Simulation summary

crystal  symmetry  functional  result
monoclinic PdNi3Si4  P21/m, #11  DFT (r2SCAN)  Ni 3d contribution to N(E_F) in states per eV per Ni atom 0.29; Pd 4d contribution to N(E_F) in states per eV per Pd atom 0.13; Si 3p contribution to N(E_F) in states per eV per Si atom 0.21
Co3InGe2  P6/mmm  DFT (r2SCAN)  Co 3d contribution to N(E_F) in states per eV per Co atom 0.45; In 5s contribution to N(E_F) in states per eV per In atom 0.039; In 5p contribution to N(E_F) in states per eV per In atom 0.093; Ge 4s contribution to N(E_F) in states per eV per Ge atom 0.013; Ge 4p contribution to N(E_F) in states per eV per Ge atom 0.19
monoclinic Ir3Ru2  C2/c, #15  DFT (r2SCAN)  Ru 4d contribution to N(E_F) in states per eV per Ru atom 0.98; Ir 5d contribution to N(E_F) in states per eV per Ir atom 0.82
YNb2Ga4  I4/mmm  DFT (r2SCAN)  Y 4d contribution to N(E_F) in states per eV per Y atom 0.41; Nb 4d contribution to N(E_F) in states per eV per Nb atom 0.79; Ga 4s contribution to N(E_F) in states per eV per Ga atom 0.012; Ga 4p contribution to N(E_F) in states per eV per Ga atom 0.12